Computed values

Crystal & Space group & Case & Theory & Result \\
\hline
La5ZrZn6Sn6 & P-31m & pair in the middle configuration & GGA-PBEsol & density of states within about 0.4 eV of the Fermi level 0.386 states/eV per atom; interaction energy of the pair (negative for attraction) -0.260 eV \\
(100)-oriented YScAg4 surface & Cmmm & thickness t = 7.6 Å & r²SCAN & work function 3.8 eV \\
(100)-oriented RuWO5 surface & Pmma & thickness t = 7.7 Å & GGA-PBEsol & density of states within about 0.2 eV of the Fermi level 0.395 states/eV per atom \\
Sr2CaMgCl8 & Immm & - & rSCAN & hole mass (harmonic mean over directions) 2.338 m_e \\